a mean-field microkinetic model on rev-vdW-DF2 (worse than guessing on published processes) predicts that the thermal ALD cycle Rh(acac)(CO)$_{2}$ / purge / H$_{2}$O / purge for Rh on Rh(111) (doses: 10 Pa for 2 s then 100 Pa for 10 s, with 5 s purges, acac: acetylacetonate) (remark: this model missed its lab check; the model has no sink for the precursor's carbon, so any that stays limits growth; no sign that the precursor is stable; saturation is unsure, as dense layers rebuild the surface; rests on which adsorbates are assumed to crowd each other; the precursor may go on decomposing, so the real window may end far lower; the film may be impure) has a highest temperature of the ALD window (scanned from 50 to 400 °C) of 275 °C.